Computed values

Formula  Symmetry  Theory  Result
H3 K1 O6 P2  #14  r2SCAN  mean Bader basin volume V<sub>Bader</sub> of K 21.5 Å3; mean Bader basin volume V<sub>Bader</sub> of H 1.2 Å3; mean Bader basin volume V<sub>Bader</sub> of P 5.6 Å3; mean Bader basin volume V<sub>Bader</sub> of O 18.8 Å3
Si2 Sr1 Zn1  #62  r2SCAN  average QTAIM charge of Sr 1.34 e; average QTAIM charge of Zn 0.08 e; average QTAIM charge of Si -0.71 e
Au6 Cl1 In1 O8  #225  HSE06  theoretical bandgap energy 0.00 eV
FeCoIr2  I4/mmm  r2SCAN  shortest Co–Ir distance 2.61 angstrom; shortest Fe–Ir distance 2.61 angstrom